[AM05] tetragonal Ru2CaSiP (I4mm), using the SrRu2SiP cell parameters: theoretical band gap = 0.0 eV
[HSE06] Sr3Zn3BiAs2H3 (R3): theoretical band gap = 1.8 eV
[PBEsol] monoclinic CdAu2GeS3Se (Cm): theoretical band gap = 0.3 eV
[HSE06] hexagonal Ga2Cu2ZrSc (P-6m2), using the YZrCu2Ga2 cell parameters: theoretical band gap = 0.0 eV
[HISS] Mo2Ag2Cu (I4mm), +0.8% uniaxial strain along [001]: theoretical band gap = 0.0 eV
[GW (G₀W₀@HSE06)] trigonal Ga2In4P3As3 (P3m1): theoretical band gap = 1.0 eV
[HSE06] RuPd5 (P-62m): theoretical band gap = 0.0 eV
[HISS] cubic Ag5Cd (F-43m): theoretical band gap = 0.0 eV
[RS-DDH] trigonal BiTlMgCl6 (P312), -2.4% (11-20) biaxial strain: theoretical band gap = 5.4 eV
[HSE06] SnGe3SeS2Te (Pm): theoretical band gap = 0.8 eV
[HSE06] Cs2PtF4Cl2 (I4/mmm), +1% uniaxial strain along [001]: theoretical band gap = 3.6 eV
[r2SCAN] Lu3ScZn2In2 (I4mm): theoretical band gap = 0.0 eV
[AM05] orthorhombic TiCu2 (Cmcm): theoretical band gap = 0.0 eV
[r2SCAN50] LaAlPAs (Cc), on the lattice of InAlPAs: theoretical band gap = 3.0 eV
[optB88-vdW] stannite Cu2MnSnSe4 (I-42m), +2% biaxial strain in the (001) plane: theoretical band gap = 0.0 eV; vs observed: unstrained Cu2MnSnSe4 (kesterite, I-4): band gap 0.88 eV (direct)
[r2SCAN50] MnTa2O6 (C2/m): theoretical band gap = 7.5 eV
[HSE06+D3] hexagonal BiSeCl (P6_3mc): theoretical band gap = 2.0 eV
[HSE06] SrCa2NAs (P4/mmm), on the lattice of SrCa2NSb: theoretical band gap = 1.0 eV
[PBE0+SOC] monoclinic HfSrO3 (C2/m): theoretical band gap = 6.0 eV; vs observed: HfSrO3 (cubic perovskite, Pm-3m): band gap 6.1 eV
[PBEsol] W2MoB2 (P4/mbm): theoretical band gap = 0.0 eV
[evGW@r2SCAN] trigonal Zn2MgSe3 (P31m): theoretical band gap = 3.4 eV
[HISS] CsZn4BiAs2 (P4/mmm), -2% uniaxial strain along [001] (remark: doubtful): theoretical band gap = 0.3 eV
[r2SCAN+D4] cubic ordered Mg0.25Zn1.75Si (P-43m): theoretical band gap = 0.0 eV
[LDA] orthorhombic Sr3SSe2 (Immm): theoretical band gap = 2.1 eV